Calculated properties

- AsSb3P2 (Cm, #8): r²SCAN+D4 (remark: doubtful: it includes the strain energy of another functional's geometry) alloy formation enthalpy from the Cm parent compounds AsP5 and AsSb5 36.05 meV per atom